compound  system  method  remark  energy relative to the wurtzite phase [meV per formula unit]
zinc blende AlN co-doped with 8.33% Mg and 8.33% Ge on the cation sites  zero external stress, random alloy modelled by one Al₄₀Mg₄Ge₄N₄₈ SQS  r2SCAN+rVV10  not checked against measurements  27.3